With hybrid DFT (HSE06), we obtain for Ba3Sr3Ca (0001) in P63/m (10.3 Å thick) (remark: doubtful: it includes the strain energy of another functional's geometry) a surface energy γ of 0.33 J/m^2.
Calculations on Co4Pt5Cu in P4/mmm with DFT-PBEsol yield an atomic volume of 13.0 Å^3/atom.